Computed values

| Formula | Space group | Method | Result |
|---|---|---|---|
| triclinic Ta₃Se₈Br₆ | #2 | r²SCAN+rVV10 | average atomic basin volume of tantalum from Bader analysis 12.7 Å3; average atomic basin volume of selenium from Bader analysis 27.9 Å3; average atomic basin volume of bromine from Bader analysis 35.8 Å3 |
| rhombohedral NaSbTeS | #160 | r²SCAN+rVV10 | average atomic basin volume of sodium from Bader analysis 9.8 Å3; average atomic basin volume of antimony from Bader analysis 22.7 Å3; average atomic basin volume of tellurium from Bader analysis 41.8 Å3; average atomic basin volume of sulfur from Bader analysis 32.0 Å3 |
| tetragonal intermetallic YAu₄ | #87 | DFT-r2SCAN | average atomic basin volume of yttrium from Bader analysis 13.4 Å3; average atomic basin volume of gold from Bader analysis 20.6 Å3 |
| monoclinic Cs₂CrCl₅·4H₂O | #15 | r²SCAN+U | average atomic basin volume of cesium from Bader analysis 38.9 Å3; average atomic basin volume of chromium from Bader analysis 8.2 Å3; average atomic basin volume of oxygen from Bader analysis 17.0 Å3; average atomic basin volume of hydrogen from Bader analysis 2.0 Å3; average atomic basin volume of chlorine from Bader analysis 34.7 Å3 |
| Te | R-3 | r²SCAN+rVV10 | average atomic basin volume of tellurium from Bader analysis 34.6 Å3 |
| trigonal sodium scandium bromide (Na₃ScBr₆) | #163 | r²SCAN+rVV10 | average atomic basin volume of sodium from Bader analysis 9.6 Å3; average atomic basin volume of scandium from Bader analysis 10.3 Å3; average atomic basin volume of bromine from Bader analysis 41.2 Å3 |
| ZnNiGeO4 | Cmcm | r²SCAN+U | average atomic basin volume of zinc from Bader analysis 10.1 Å3; average atomic basin volume of nickel from Bader analysis 8.9 Å3; average atomic basin volume of germanium from Bader analysis 7.7 Å3; average atomic basin volume of oxygen from Bader analysis 12.2 Å3 |
| orthorhombic NiCmO₃ | #62 | r²SCAN+U | average atomic basin volume of nickel from Bader analysis 7.4 Å3; mean Bader volume per curium atom 15.7 Å3; average atomic basin volume of oxygen from Bader analysis 10.9 Å3 |
| monoclinic sodium titanium vanadium sulfide (Na₂TiV₂S₆) | #12 | DFT-r2SCAN | average atomic basin volume of sodium from Bader analysis 9.2 Å3; average atomic basin volume of titanium from Bader analysis 8.9 Å3; average atomic basin volume of vanadium from Bader analysis 9.5 Å3; average atomic basin volume of sulfur from Bader analysis 27.5 Å3 |
| tetragonal intermetallic TaRuRh₂ | #123 | DFT-r2SCAN | average atomic basin volume of tantalum from Bader analysis 12.1 Å3; average atomic basin volume of ruthenium from Bader analysis 15.1 Å3; average atomic basin volume of rhodium from Bader analysis 15.2 Å3 |
| cubic intermetallic Os₃Sn₇ | #229 | DFT-r2SCAN | average atomic basin volume of osmium from Bader analysis 21.8 Å3; average atomic basin volume of tin from Bader analysis 20.6 Å3 |
| orthorhombic sodium bismuth tin sulfide (NaBiSn₂S₄) | #42 | DFT-r2SCAN | average atomic basin volume of sodium from Bader analysis 9.6 Å3; average atomic basin volume of bismuth from Bader analysis 23.1 Å3; average atomic basin volume of tin from Bader analysis 22.8 Å3; average atomic basin volume of sulfur from Bader analysis 29.7 Å3 |
| cubic CaCu₃Cr₂Sb₂O₁₂ | #201 | r²SCAN+U | average atomic basin volume of calcium from Bader analysis 11.1 Å3; average atomic basin volume of copper from Bader analysis 9.7 Å3; average atomic basin volume of chromium from Bader analysis 7.6 Å3; average atomic basin volume of antimony from Bader analysis 8.6 Å3; average atomic basin volume of oxygen from Bader analysis 11.3 Å3 |
| ZnGaAl14 | Amm2 | DFT-r2SCAN | average atomic basin volume of zinc from Bader analysis 17.0 Å3; average atomic basin volume of gallium from Bader analysis 19.7 Å3; average atomic basin volume of aluminum from Bader analysis 15.6 Å3 |
| Sc3Pd2Ga9 | Immm | DFT-r2SCAN | average atomic basin volume of scandium from Bader analysis 12.1 Å3; average atomic basin volume of palladium from Bader analysis 19.3 Å3; average atomic basin volume of gallium from Bader analysis 17.6 Å3 |
| C20H14ClN | P-1 | r²SCAN+rVV10 | average atomic basin volume of carbon from Bader analysis 10.4 Å3; average atomic basin volume of hydrogen from Bader analysis 6.7 Å3; average atomic basin volume of nitrogen from Bader analysis 15.7 Å3; average atomic basin volume of chlorine from Bader analysis 33.0 Å3 |